Simulation summary

[DFT (LDA)] Hg₂I₂O₄PSb (Pm) (remark: doubtful: the cell and its end members may not have kept one structure): energy of mixing from HgSbO2I and HgPO2I in the P21/m structure = 17.36 meV/atom